crystal & functional & Hf-C bond length in the transition state (breaking bond) [Å] & rigid-slab imaginary frequency at the first-order saddle point, given as a positive number [cm⁻¹] & q_Bader(ads) at the TS [e] & zero-point energy correction to the forward activation energy [eV] \\
\hline
Hf(CH2)* dissociation to Hf* + CH2* on the Si-terminated (210) surface of HfSi, axes ordered b < c < a & rev-vdW-DF2 & 3.16 & 29 & -0.71 & 0.02 \\